First-principles data

orthorhombic HfBr2I2 [Cmmm] was studied in HSE06+D3(BJ) (remark: doubtful: it includes the strain energy of another functional's geometry), where its formation energy equals -1.5 eV per atom.

monoclinic Ti2HfS4Se2 [Cm] (external pressure of 2 GPa) was studied in LDA, where its density of states within about 0.2 eV of the Fermi level equals 0.222 states/eV per atom.